First-principles data

Task: estimate the r2SCAN+rVV10 shifted to the HSE06 gap result for K3ErBi2S6 [C2/m] (remark: 4f levels left out).
Answer: threshold energy for direct absorption of 1 per micrometer 3.31 eV, calculated absorption onset relative to the band gap 0.50 eV, threshold energy for direct absorption of 10 per micrometer 3.38 eV, linear absorption coefficient (direct transitions, 589 nm) 0.00 per μm and photovoltaic efficiency limit of a 0.5 μm film from direct optical transitions 2.1 %

Task: estimate the r2SCAN+rVV10 shifted to the HSE06 gap result for LiAl2(OH)6Cl layered double hydroxide.
Answer: threshold energy for direct absorption of 1 per micrometer 6.74 eV, calculated absorption onset relative to the band gap 0.07 eV, threshold energy for direct absorption of 10 per micrometer 7.33 eV, linear absorption coefficient (direct transitions, 589 nm) 0.00 per μm and photovoltaic efficiency limit of a 0.5 μm film from direct optical transitions 0.0 %

Task: estimate the r2SCAN+U shifted to the HSE06 gap result for F9Mn2SnTl3 [P-3m1].
Answer: threshold energy for direct absorption of 1 per micrometer 3.36 eV, calculated absorption onset relative to the band gap 0.10 eV, threshold energy for direct absorption of 10 per micrometer 3.78 eV, linear absorption coefficient (direct transitions, 589 nm) 0.00 per μm and photovoltaic efficiency limit of a 0.5 μm film from direct optical transitions 1.8 %

Task: estimate the r2SCAN+U shifted to the HSE06 gap result for CsFeCl3·2H2O [Pcca].
Answer: threshold energy for direct absorption of 1 per micrometer 5.09 eV, calculated absorption onset relative to the band gap 1.05 eV, threshold energy for direct absorption of 10 per micrometer 5.79 eV, linear absorption coefficient (direct transitions, 589 nm) 0.00 per μm and photovoltaic efficiency limit of a 0.5 μm film from direct optical transitions 0.0 %

Task: estimate the r2SCAN+U+rVV10 shifted to the HSE06 gap result for Br4FeRbTl [P2_1].
Answer: threshold energy for direct absorption of 1 per micrometer 3.78 eV, calculated absorption onset relative to the band gap 0.36 eV, threshold energy for direct absorption of 10 per micrometer 4.86 eV, linear absorption coefficient (direct transitions, 589 nm) 0.00 per μm and photovoltaic efficiency limit of a 0.5 μm film from direct optical transitions 0.6 %

Q: What does r2SCAN+U shifted to the HSE06 gap give for CeKO8S2 [P-1]?
A: The threshold energy for direct absorption of 1 per micrometer is 6.89 eV, the calculated absorption onset relative to the band gap is 2.08 eV, the threshold energy for direct absorption of 10 per micrometer is 7.90 eV, the linear absorption coefficient (direct transitions, 589 nm) is 0.00 per μm and the photovoltaic efficiency limit of a 0.5 μm film from direct optical transitions is 0.0 %.

Q: What does r2SCAN+rVV10 shifted to the HSE06 gap give for C12H14N2O3S3 [P-1]?
A: The threshold energy for direct absorption of 1 per micrometer is 3.51 eV, the calculated absorption onset relative to the band gap is 0.11 eV, the threshold energy for direct absorption of 10 per micrometer is 3.71 eV, the linear absorption coefficient (direct transitions, 589 nm) is 0.00 per μm and the photovoltaic efficiency limit of a 0.5 μm film from direct optical transitions is 1.1 %.

Q: What does r2SCAN+U+rVV10 shifted to the HSE06 gap give for Cl7Cs2Mn2Rb [I4/mmm]?
A: The threshold energy for direct absorption of 1 per micrometer is 5.62 eV, the calculated absorption onset relative to the band gap is 0.16 eV, the threshold energy for direct absorption of 10 per micrometer is 5.75 eV, the linear absorption coefficient (direct transitions, 589 nm) is 0.00 per μm and the photovoltaic efficiency limit of a 0.5 μm film from direct optical transitions is 0.0 %.

Task: estimate the r2SCAN shifted to the HSE06 gap result for Ga2GeLi2S6 [Fdd2].
Answer: threshold energy for direct absorption of 1 per micrometer 3.91 eV, calculated absorption onset relative to the band gap 0.17 eV, threshold energy for direct absorption of 10 per micrometer 4.22 eV, linear absorption coefficient (direct transitions, 589 nm) 0.00 per μm and photovoltaic efficiency limit of a 0.5 μm film from direct optical transitions 0.1 %

Q: What does r2SCAN shifted to the HSE06 gap give for matlockite-type lead bromofluoride?
A: The threshold energy for direct absorption of 1 per micrometer is 4.58 eV, the calculated absorption onset relative to the band gap is 1.06 eV, the threshold energy for direct absorption of 10 per micrometer is 4.72 eV, the linear absorption coefficient (direct transitions, 589 nm) is 0.00 per μm and the photovoltaic efficiency limit of a 0.5 μm film from direct optical transitions is 0.0 %.

Task: estimate the r2SCAN+rVV10 shifted to the HSE06 gap result for C13H19Cl2NO [P-1].
Answer: threshold energy for direct absorption of 1 per micrometer 3.95 eV, calculated absorption onset relative to the band gap 0.08 eV, threshold energy for direct absorption of 10 per micrometer 4.17 eV, linear absorption coefficient (direct transitions, 589 nm) 0.00 per μm and photovoltaic efficiency limit of a 0.5 μm film from direct optical transitions 0.0 %

Q: What does r2SCAN shifted to the HSE06 gap give for Na3O3PSe [R3c]?
A: The threshold energy for direct absorption of 1 per micrometer is 5.26 eV, the calculated absorption onset relative to the band gap is 0.33 eV, the threshold energy for direct absorption of 10 per micrometer is 6.07 eV, the linear absorption coefficient (direct transitions, 589 nm) is 0.00 per μm and the photovoltaic efficiency limit of a 0.5 μm film from direct optical transitions is 0.0 %.

Task: estimate the r2SCAN+rVV10 shifted to the HSE06 gap result for C12H8N6O2S [C2/c].
Answer: threshold energy for direct absorption of 1 per micrometer 3.97 eV, calculated absorption onset relative to the band gap 0.10 eV, threshold energy for direct absorption of 10 per micrometer 4.03 eV, linear absorption coefficient (direct transitions, 589 nm) 0.00 per μm and photovoltaic efficiency limit of a 0.5 μm film from direct optical transitions 0.0 %

Q: What does r2SCAN shifted to the HSE06 gap give for O12Ta4Th [I4/mmm]?
A: The threshold energy for direct absorption of 1 per micrometer is 4.34 eV, the calculated absorption onset relative to the band gap is 0.88 eV, the threshold energy for direct absorption of 10 per micrometer is 4.64 eV, the linear absorption coefficient (direct transitions, 589 nm) is 0.00 per μm and the photovoltaic efficiency limit of a 0.5 μm film from direct optical transitions is 0.0 %.

Q: What does r2SCAN shifted to the HSE06 gap give for K2SnF6 [P-3m1]?
A: The threshold energy for direct absorption of 1 per micrometer is 8.09 eV, the calculated absorption onset relative to the band gap is 0.23 eV, the threshold energy for direct absorption of 10 per micrometer is 8.48 eV, the linear absorption coefficient (direct transitions, 589 nm) is 0.00 per μm and the photovoltaic efficiency limit of a 0.5 μm film from direct optical transitions is 0.0 %.

Q: What does r2SCAN+rVV10 shifted to the HSE06 gap give for C15H12Cl2N2O3 [Cc]?
A: The threshold energy for direct absorption of 1 per micrometer is 3.29 eV, the calculated absorption onset relative to the band gap is 0.01 eV, the threshold energy for direct absorption of 10 per micrometer is 3.31 eV, the linear absorption coefficient (direct transitions, 589 nm) is 0.00 per μm and the photovoltaic efficiency limit of a 0.5 μm film from direct optical transitions is 2.3 %.

Task: estimate the r2SCAN shifted to the HSE06 gap + SOC result for Br6CdIn2Pb [P4mm].
Answer: threshold energy for direct absorption of 1 per micrometer 2.98 eV, calculated absorption onset relative to the band gap 0.38 eV, threshold energy for direct absorption of 10 per micrometer 3.13 eV, linear absorption coefficient (direct transitions, 589 nm) 0.00 per μm and photovoltaic efficiency limit of a 0.5 μm film from direct optical transitions 4.1 %

Task: estimate the r2SCAN+rVV10 shifted to the HSE06 gap result for GeNdRbS4 [P2_1/m] (remark: 4f levels left out).
Answer: threshold energy for direct absorption of 1 per micrometer 3.65 eV, calculated absorption onset relative to the band gap 0.52 eV, threshold energy for direct absorption of 10 per micrometer 4.19 eV, linear absorption coefficient (direct transitions, 589 nm) 0.00 per μm and photovoltaic efficiency limit of a 0.5 μm film from direct optical transitions 0.8 %

Q: What does r2SCAN shifted to the HSE06 gap give for monoclinic cadmium metasilicate?
A: The threshold energy for direct absorption of 1 per micrometer is 5.13 eV, the calculated absorption onset relative to the band gap is 0.69 eV, the threshold energy for direct absorption of 10 per micrometer is 6.09 eV, the linear absorption coefficient (direct transitions, 589 nm) is 0.00 per μm and the photovoltaic efficiency limit of a 0.5 μm film from direct optical transitions is 0.0 %.

Task: estimate the r2SCAN+rVV10 shifted to the HSE06 gap result for C20H15N2OP [P-1].
Answer: threshold energy for direct absorption of 1 per micrometer 3.85 eV, calculated absorption onset relative to the band gap 0.04 eV, threshold energy for direct absorption of 10 per micrometer 4.24 eV, linear absorption coefficient (direct transitions, 589 nm) 0.00 per μm and photovoltaic efficiency limit of a 0.5 μm film from direct optical transitions 0.1 %

Task: estimate the r2SCAN shifted to the HSE06 gap result for Ca2CdCl2O2 [C2/m].
Answer: threshold energy for direct absorption of 1 per micrometer 5.23 eV, calculated absorption onset relative to the band gap 0.35 eV, threshold energy for direct absorption of 10 per micrometer 5.78 eV, linear absorption coefficient (direct transitions, 589 nm) 0.00 per μm and photovoltaic efficiency limit of a 0.5 μm film from direct optical transitions 0.0 %

Task: estimate the r2SCAN+rVV10 shifted to the HSE06 gap result for LuTiO3I [C2/m].
Answer: threshold energy for direct absorption of 1 per micrometer 3.26 eV, calculated absorption onset relative to the band gap 0.42 eV, threshold energy for direct absorption of 10 per micrometer 4.70 eV, linear absorption coefficient (direct transitions, 589 nm) 0.00 per μm and photovoltaic efficiency limit of a 0.5 μm film from direct optical transitions 2.7 %

Q: What does r2SCAN+rVV10 shifted to the HSE06 gap give for F4GeMg [C2]?
A: The threshold energy for direct absorption of 1 per micrometer is 5.67 eV, the calculated absorption onset relative to the band gap is 0.00 eV, the threshold energy for direct absorption of 10 per micrometer is 5.73 eV, the linear absorption coefficient (direct transitions, 589 nm) is 0.00 per μm and the photovoltaic efficiency limit of a 0.5 μm film from direct optical transitions is 0.0 %.

Task: estimate the r2SCAN+rVV10 shifted to the HSE06 gap result for TlLaGeS4 [P21/m].
Answer: threshold energy for direct absorption of 1 per micrometer 3.42 eV, calculated absorption onset relative to the band gap 0.53 eV, threshold energy for direct absorption of 10 per micrometer 3.94 eV, linear absorption coefficient (direct transitions, 589 nm) 0.00 per μm and photovoltaic efficiency limit of a 0.5 μm film from direct optical transitions 2.0 %